Computed values

[RPBE] Au_2 on Ru(0001)-(2×2)-O (0.25 ML, hcp sites), lowest form found, unreacted with the surface (remark: the same calculation in r2SCAN+rVV10 missed its lab check): E_b/n relative to isolated adatoms (positive = attractive) = -0.02 eV, dissociation energy for loss of one atom as an isolated adatom = -0.03 eV, excess energy per atom relative to the bulk metal = 0.33 eV, binding energy per atom relative to free atoms (positive = bound) = 2.12 eV
[GGA-PBEsol] Ag cluster with 2 atoms on Ti(0001), lowest form found, unreacted with the surface (remark: the same calculation in r2SCAN+rVV10 missed its lab check; the program warned about an electronic state; the slab's magnetism may be an artefact): E_b/n relative to isolated adatoms (positive = attractive) = 0.04 eV, dissociation energy for loss of one atom as an isolated adatom = 0.09 eV, excess energy per atom relative to the bulk metal = -0.24 eV, binding energy per atom relative to free atoms (positive = bound) = 3.33 eV
[r2SCAN+rVV10] a 6-atom Pt cluster on TiN(111), with a full layer of NH in the places of the next N, lowest form found, unreacted with the surface (remark: this method missed its lab check; a larger cell may hold a lower, longer shape; rests on an intact structure that is metastable against reacting with the surface; an idealized termination): E_b/n relative to isolated adatoms (positive = attractive) = 1.74 eV, dissociation energy for loss of one atom as an isolated adatom = 2.35 eV, E_4 + E_2 − E_N (adsorbed clusters, N the total number of atoms) = 3.11 eV, E_3 + E_3 − E_N (adsorbed clusters, N the total number of atoms) = 2.82 eV
[RPBE] W cluster with 5 atoms on Cu(100), lowest form found, unreacted with the surface (remark: the same calculation in r2SCAN+rVV10 missed its lab check; rests on an intact structure that is metastable against reacting with the surface): E_b/n relative to isolated adatoms (positive = attractive) = 2.48 eV, dissociation energy for loss of one atom as an isolated adatom = 2.86 eV, excess energy per atom relative to the bulk metal = 2.20 eV, binding energy per atom relative to free atoms (positive = bound) = 5.46 eV, E_3 + E_2 − E_N (adsorbed clusters, N the total number of atoms) = 3.03 eV
[r2SCAN+rVV10] Ti4 adsorbed on single-layer 1T-HfS2, lowest form found, unreacted with the surface (remark: this method missed its lab check): E_b/n relative to isolated adatoms (positive = attractive) = -0.28 eV, dissociation energy for loss of one atom as an isolated adatom = -0.88 eV, excess energy per atom relative to the bulk metal = 1.01 eV, binding energy per atom relative to free atoms (positive = bound) = 3.86 eV, E_2 + E_2 − E_N (adsorbed clusters, N the total number of atoms) = -0.54 eV
[GGA-PBEsol] Fe2 cluster adsorbed on Si(111) with 1 ML H (H to top Si atom ratio of 1:1), lowest form found, including any reaction with the surface (remark: the same calculation in r2SCAN+rVV10 missed its lab check; it reacts with the surface, and a lower structure may well be missing): E_b/n relative to isolated adatoms (positive = attractive) = 0.12 eV, excess energy per atom relative to the bulk metal = 1.81 eV, binding energy per atom relative to free atoms (positive = bound) = 3.85 eV
[HSE06+D3(BJ)//r2SCAN+rVV10] cluster of 2 Ni atoms on the bare monoclinic HfO2(-111) surface, lowest form found, unreacted with the surface (remark: the same calculation in r2SCAN+rVV10 missed its lab check; rests on an intact structure that is metastable against reacting with the surface; the program warned about an electronic state): E_b/n relative to isolated adatoms (positive = attractive) = 0.62 eV, dissociation energy for loss of one atom as an isolated adatom = 1.23 eV
[r2SCAN+rVV10] Sn_6/α-cristobalite SiO2(101), F coverage 4.9 per nm², lowest form found, unreacted with the surface (remark: this method missed its lab check): E_b/n relative to isolated adatoms (positive = attractive) = 2.46 eV, dissociation energy for loss of one atom as an isolated adatom = 3.42 eV, binding energy per atom relative to free atoms (positive = bound) = 2.76 eV, E_4 + E_2 − E_N (adsorbed clusters, N the total number of atoms) = 4.18 eV, E_3 + E_3 − E_N (adsorbed clusters, N the total number of atoms) = 4.53 eV
[rev-vdW-DF2] a 2-atom Ir cluster on monolayer WSe2, lowest form found, unreacted with the surface (remark: the same calculation in r2SCAN+rVV10 missed its lab check; rests on an intact structure that is metastable against reacting with the surface; its magnetic state differs between methods): E_b/n relative to isolated adatoms (positive = attractive) = 0.58 eV, dissociation energy for loss of one atom as an isolated adatom = 1.17 eV, excess energy per atom relative to the bulk metal = 4.29 eV, binding energy per atom relative to free atoms (positive = bound) = 3.42 eV
[rev-vdW-DF2] adsorbed zinc cluster of 5 atoms on clean α-Al2O3(0001), lowest form found, unreacted with the surface (remark: the same calculation in r2SCAN+rVV10 missed its lab check): E_b/n relative to isolated adatoms (positive = attractive) = 0.25 eV, dissociation energy for loss of one atom as an isolated adatom = 0.52 eV, excess energy per atom relative to the bulk metal = 0.54 eV, binding energy per atom relative to free atoms (positive = bound) = 0.56 eV, E_3 + E_2 − E_N (adsorbed clusters, N the total number of atoms) = 0.87 eV
[RPBE] Ta cluster with 5 atoms on W(110), lowest form found, unreacted with the surface (remark: the same calculation in r2SCAN+rVV10 missed its lab check): E_b/n relative to isolated adatoms (positive = attractive) = 0.46 eV, dissociation energy for loss of one atom as an isolated adatom = 0.45 eV, excess energy per atom relative to the bulk metal = 0.32 eV, binding energy per atom relative to free atoms (positive = bound) = 7.15 eV, E_3 + E_2 − E_N (adsorbed clusters, N the total number of atoms) = 0.87 eV
[RPBE] adsorbed bismuth cluster of 2 atoms on clean distorted cubic TaN(100), lowest form found, unreacted with the surface (remark: the same calculation in r2SCAN+rVV10 missed its lab check; a soft, vacancy-free slab, unlike the real crystal): E_b/n relative to isolated adatoms (positive = attractive) = 0.32 eV, dissociation energy for loss of one atom as an isolated adatom = 0.65 eV, binding energy per atom relative to free atoms (positive = bound) = 2.39 eV